* MnPd9Bi2 (space group P4/mmm): DFT-r2SCAN occupation n_6p per Bi atom 2.9, centre of gravity of the occupied Bi 6p states with respect to the Fermi energy -4.65 eV